Within HSE06, missing O atom near the interface of an Al2O3 film on Al0.25Ga0.75N(0001) (Al2O3/Al0.25Ga0.75N interface #2 (N-polar, (000-1)), 3.2 Å on the amorphous Al2O3 side, bonded to 3 Al) (remark: one site in one model; shallow levels aren't counted; includes a wider rearrangement of the stack; a lower structure may be missing) is found to have a stable charge state at the VBM of Al0.25Ga0.75N of 2 e and a favored charge state under n-type-limit conditions, EF = EC of Al0.25Ga0.75N of 0.00 e.
Within r2SCAN, a Ga dangling bond (backed by three N) with added H near the interface of SiO2 on the polar faces of Al0.25Ga0.75N (0.5 Å into the Al0.25Ga0.75N from interface 1, the metal face, (0001), of Al0.25Ga0.75N against SiO2) (remark: one site in one model; shallow levels aren't counted; a lower structure may be missing; the passivant doesn't stay bonded at the defect; the defect moves or rebonds away from this site) is found to have a stable charge state at the VBM of Al0.25Ga0.75N of 2 e and a favored charge state under n-type-limit conditions, EF = EC of Al0.25Ga0.75N of 0.00 e.
interstitial H near the interface of Si3N4 on the polar faces of Al0.25Ga0.75N (5.0 Å into the amorphous Si3N4 from interface 1, the metal face, (0001), of Al0.25Ga0.75N against Si3N4, bonded to 1 N at charge +1, bonded to 1 Si at charge -1) was studied in HISS (remark: one site in one model; shallow levels aren't counted; its depth differs with its charge), where its stable charge state at the VBM of Al0.25Ga0.75N equals 1 e and its favored charge state under n-type-limit conditions, EF = EC of Al0.25Ga0.75N equals -1 e.